Calculated properties

r2SCAN, for the best-conducting or the mean polarisation gives Ba3CrS5 (P63/mcm) a photon energy at which transitions between bands give an ε2 of 1 for the best-conducting or the mean polarisation of 1.12 eV and an energy of the lowest plasmon for the best-conducting or the mean polarisation of 1.68 eV.

r2SCAN+rVV10, for the best-conducting or the mean polarisation predicts that SbTe2Se6 (P-31m, #162) has a photon energy at which transitions between bands give an ε2 of 1 for the best-conducting or the mean polarisation of 0.34 eV.

r2SCAN, for the best-conducting or the mean polarisation predicts that Ca2Ga3Ge (Pmm2, #25) has a photon energy at which transitions between bands give an ε2 of 1 for the best-conducting or the mean polarisation of 0.62 eV.

r2SCAN, for the best-conducting or the mean polarisation gives barium bismuthate (Pm-3m, #221) a photon energy at which transitions between bands give an ε2 of 1 for the best-conducting or the mean polarisation of 2.73 eV and an energy of the lowest plasmon for the best-conducting or the mean polarisation of 1.80 eV.

r2SCAN, for the best-conducting or the mean polarisation predicts that Bi5Fe2O12 (C2/m) has a photon energy at which transitions between bands give an ε2 of 1 for the best-conducting or the mean polarisation of 0.56 eV.